Calculated properties

According to isotropic Eliashberg theory in r2SCAN, HfTi4N4 (C2/m, No. 12) has a superconducting critical temperature T_c (isotropic Migdal–Eliashberg, r2SCAN) of 9.0 K.

At the isotropic Eliashberg theory in r2SCAN level, LaPt3Si (P4mm) shows a superconducting critical temperature T_c (isotropic Migdal–Eliashberg, r2SCAN) of 1.6 K. Experiment gives it a superconducting temperature of 0.6 K.

According to isotropic Eliashberg theory in r2SCAN, Hf3Nb2B6 (Cmmm, No. 65) has a superconducting critical temperature T_c (isotropic Migdal–Eliashberg, r2SCAN) of 0.0 K.

At the isotropic Eliashberg theory in r2SCAN level, Zr5In2C3 (R-3m, No. 166) shows a superconducting critical temperature T_c (isotropic Migdal–Eliashberg, r2SCAN) of 0.0 K.

At the isotropic Eliashberg theory in r2SCAN level, Ca2NiPd2 (Immm) shows a superconducting critical temperature T_c (isotropic Migdal–Eliashberg, r2SCAN) of 0.0 K.

At the isotropic Eliashberg theory in r2SCAN level, Pr3Pt4 (R-3, No. 148) shows a superconducting critical temperature T_c (isotropic Migdal–Eliashberg, r2SCAN) of 0.1 K.

At the isotropic Eliashberg theory in r2SCAN level, Hf5C4O (C2/m, No. 12) shows a superconducting critical temperature T_c (isotropic Migdal–Eliashberg, r2SCAN) of 1.0 K.

At the isotropic Eliashberg theory in r2SCAN level, MgZnGa2 (P4/mmm, No. 123) shows a superconducting critical temperature T_c (isotropic Migdal–Eliashberg, r2SCAN) of 3.3 K.

According to isotropic Eliashberg theory in r2SCAN, V2SiC (P63/mmc, No. 194) has a superconducting critical temperature T_c (isotropic Migdal–Eliashberg, r2SCAN) of 0.0 K.

At the isotropic Eliashberg theory in r2SCAN level, rock salt LaO shows a superconducting critical temperature T_c (isotropic Migdal–Eliashberg, r2SCAN) of 12.5 K.

At the isotropic Eliashberg theory in r2SCAN level, AlB2-type HfB2 (P6/mmm) shows a superconducting critical temperature T_c (isotropic Migdal–Eliashberg, r2SCAN) of 0.0 K.

According to isotropic Eliashberg theory in r2SCAN, SrRhGe2 (Cmcm, No. 63) has a superconducting critical temperature T_c (isotropic Migdal–Eliashberg, r2SCAN) of 3.2 K.

At the isotropic Eliashberg theory in r2SCAN level, LaScZn4 (P6/mmm, No. 191) shows a superconducting critical temperature T_c (isotropic Migdal–Eliashberg, r2SCAN) of 1.0 K.

At the isotropic Eliashberg theory in r2SCAN level, Ti4CN3 (R-3m) shows a superconducting critical temperature T_c (isotropic Migdal–Eliashberg, r2SCAN) of 5.9 K.

At the isotropic Eliashberg theory in r2SCAN level, TiVC2 (R-3m, No. 166) shows a superconducting critical temperature T_c (isotropic Migdal–Eliashberg, r2SCAN) of 4.8 K.

According to isotropic Eliashberg theory in r2SCAN, Sc5HfN6 (C2/m, No. 12) has a superconducting critical temperature T_c (isotropic Migdal–Eliashberg, r2SCAN) of 0.0 K.